Simulation summary

PET-MAD-S 1.6 (machine-learned potential) run on Cu2Ge2Th (space group I4/mmm), (1 0 0) surface, 6.2 Å film finished: surface energy σ = 1.59 J/m^2
PBE+D3(BJ) run on wurtzite MgTe, (10-10) surface, 7.9 Å film finished: surface energy σ = 0.46 J/m^2
GGA-PBEsol run on HfTe2 (space group Fd-3m), (0 0 1) surface, 14.1 Å film finished: surface energy σ = 0.47 J/m^2
EAM (force field) run on FeNi (space group P4/mmm), (1 1 0) surface, 5.1 Å film finished: surface energy σ = 1.68 J/m^2
PBE+D3(BJ) run on pyrite-type MgTe2 (space group Pa-3), (1 1 1) surface, 12.3 Å film (remark: doubtful: it includes the strain energy of another functional's geometry) finished: surface energy σ = 1.01 J/m^2
PET-OMat-S (machine-learned potential) run on NiS (space group Fm-3m), (110) surface, 13.2 Å film finished: surface energy σ = 0.59 J/m^2
GGA-PBE run on BiSb (space group R3m), (11-20) surface, 4.5 Å film finished: surface energy σ = 0.23 J/m^2
PET-OMAD-S (machine-learned potential) run on GeSiW (space group C2/m), (0 0 1) surface, 18.1 Å film finished: surface energy σ = 1.56 J/m^2
DFT-LDA run on karrooite (MgTi2O5) (space group Cmcm), (001) surface, 15.2 Å film (remark: doubtful: it includes the strain energy of another functional's geometry) finished: surface energy σ = 1.59 J/m^2
revPBE+D3(BJ) run on LiSbSe2 (space group P21/m), (0 1 0) surface, 17.2 Å film (remark: doubtful: it includes the strain energy of another functional's geometry) finished: surface energy σ = 0.37 J/m^2
PET-OMAD-S (machine-learned potential) run on AsGaInSb (space group Pmm2), (0 1 0) surface, 19.8 Å film finished: surface energy σ = 0.48 J/m^2
GGA-PBE run on LiInO2 (space group I41/amd), (001) surface, 9.5 Å film finished: surface energy σ = 0.74 J/m^2
r²SCAN+rVV10 run on Al2As3Ga2P (space group R3m), (11-20) surface, 9.8 Å film (remark: doubtful: it includes the strain energy of another functional's geometry) finished: surface energy σ = 0.96 J/m^2
PET-OMat-S (machine-learned potential) run on LaNiPtSi2 (space group I4mm), (1 0 0) surface, 8.3 Å film finished: surface energy σ = 1.21 J/m^2
GGA-PBE run on CoNiSi4 (space group P4/mmm), (101) surface, 6.2 Å film (remark: doubtful: it includes the strain energy of another functional's geometry) finished: surface energy σ = 1.34 J/m^2
PET-OMat-S (machine-learned potential) run on CoGeNiSi (space group P21), (0 0 1) surface, 4.5 Å film finished: surface energy σ = 0.93 J/m^2
GGA-PBE run on C3Ta2V (space group Immm), (0 0 1) surface, 9.3 Å film finished: surface energy σ = 3.43 J/m^2
GGA-PBEsol run on GeMoSi (space group I4mm), (1 1 0) surface, 4.6 Å film (remark: doubtful: it includes the strain energy of another functional's geometry) finished: surface energy σ = 2.10 J/m^2
EAM (force field) run on NiPd (space group R-3m), (11-20) surface, 9.4 Å film finished: surface energy σ = 1.76 J/m^2
optB88-vdW run on CoGePd (space group P4/nmm), (1 0 0) surface, 7.1 Å film (remark: doubtful: it includes the strain energy of another functional's geometry) finished: surface energy σ = 1.75 J/m^2
GGA-PBEsol run on Al2As5Ga2In (space group R3m), (11-20) surface, 8.1 Å film finished: surface energy σ = 0.66 J/m^2
PET-OMAD-S (machine-learned potential) run on 4H-SZn, (10-10) surface, 16.7 Å film finished: surface energy σ = 0.61 J/m^2
GGA-PBE run on LiNiO2 (space group I41/amd), (0 0 1) surface, 8.3 Å film finished: surface energy σ = 1.19 J/m^2
GGA-PBE run on ReSTe (space group F-43m), (0 0 1) surface, 5.0 Å film (remark: doubtful: it includes the strain energy of another functional's geometry) finished: surface energy σ = 0.47 J/m^2
PET-OMat-S (machine-learned potential) run on CuNi2Sn (space group Ama2), (1 0 0) surface, 6.4 Å film finished: surface energy σ = 1.20 J/m^2
PW91 run on HfMoN2 (space group P-6m2), (11-20) surface, 5.4 Å film (remark: doubtful: it includes the strain energy of another functional's geometry) finished: surface energy σ = 0.96 J/m^2
r²SCAN run on AlMoSi (space group P3212), (0001) surface, 11.0 Å film (remark: doubtful: it includes the strain energy of another functional's geometry) finished: surface energy σ = 2.19 J/m^2
rigid-ion Morse (force field) run on O4SiZn2 (space group I-42d), (1 1 0) surface, 5.0 Å film finished: surface energy σ = 1.38 J/m^2
rev-vdW-DF2 run on 2H-Ag, (11-20) surface, 5.9 Å film (remark: doubtful: it includes the strain energy of another functional's geometry) finished: surface energy σ = 1.18 J/m^2 [measured: Ag (Fm-3m): mean surface energy 1.1 J/m²]
optB86b-vdW run on Nb (space group Im-3m), (0 0 1) surface, 11.6 Å film (remark: doubtful: it includes the strain energy of another functional's geometry) finished: surface energy σ = 2.69 J/m^2 [measured: Nb (Im-3m): mean surface energy 2.1 J/m² (high temperature, near melting point)]
GGA-PBE run on hexagonal MoP, (11-20) surface, 8.1 Å film finished: surface energy σ = 2.39 J/m^2
r²SCAN+D3(BJ) run on KO3Cl phase II (space group R3m), (11-20) surface, 17.1 Å film finished: surface energy σ = 0.27 J/m^2